- monoclinic RuOsAs4 [P2/m, no. 10]: evGW@r²SCAN calculated energy band gap 1.03 eV